DFT results

[r²SCAN+rVV10] single Al adatom at an A-type step on Al(111) with 50% Ta in the edge row, at every other site (remark: this method missed its lab check on barriers; a lower route may have been missed; a lower site may have been missed; the adatom is metastable, as it's lower once it enters or rearranges the surface; probably depends on the cell's size; the added element's arrangement is assumed): energy barrier for an adatom at the upper step edge to hop down to the lower terrace = 0.200 eV